Computed values

Calculations on one palladium atom incorporated on the iridium sublattice of IrAl at 2.3 Å below the Al/Ir-terminated (110) face with rev-vdW-DF2 yield a perpendicular height of palladium measured from the outermost atoms of the clean surface of -2.31 Å, a displacement Δr of Pd from its nominal lattice site of 0.03 Å, a shortest Pd–Al distance of 2.58 Å, a shortest Pd–Ir distance of 2.97 Å, a Pd Bader charge of -1.16 e and a maximum atomic displacement d<sub>max</sub> in the host of 0.08 Å.